DFT results

Li$_6$AsSb (P$\bar{6}$m2) by PBEsol -> total (electronic + ionic) dielectric constant 12.8
MgZn2V2O8 (C2/m) by PBEsol -> total (electronic + ionic) dielectric constant 11.8; vs measured: MgZn2V2O8 (phase not stated): static permittivity 8.1 (ceramic, microwave frequency)
CsAgPbF$_6$ (P312) by PBEsol (remark: doubtful) -> total (electronic + ionic) dielectric constant 6.5
Mg$_3$ZnGe$_2$O$_8$ (R$\bar{3}$m) by PBEsol -> total (electronic + ionic) dielectric constant 9.5
AgBC$_4$P$_4$ (P$\bar{4}$3m) by PBEsol -> total (electronic + ionic) dielectric constant 4.1
Na$_2$PbI$_4$ (Cmmm) by PBEsol -> total (electronic + ionic) dielectric constant 10.1
N-phase sodium niobate by r²SCAN -> total (electronic + ionic) dielectric constant 39.4; vs measured: NaNbO3 (perovskite, Pbcm): static permittivity 350
Ra2CaSeO6 (Fm-3m) by PBEsol -> total (electronic + ionic) dielectric constant 16.1
ZrSnGeSiO8 (Pm) by r²SCAN -> total (electronic + ionic) dielectric constant 20.1
Y$_2$TaNbO$_8$ (P2) by PBEsol -> total (electronic + ionic) dielectric constant 16.7
rock-salt strontium polonide by r²SCAN -> total (electronic + ionic) dielectric constant 11.3
lithium arsenide (Li$_3$As) (Immm) by r²SCAN -> total (electronic + ionic) dielectric constant 20.7